Calculated properties

## Ti3Se (Cmcm, No. 63)
vdW-DF-cx results
volume per atom: 16.2 A^3/atom

## CuScTe2 (I-42d, No. 122)
vdW-DF3-opt1 results
volume per atom: 29.8 A^3/atom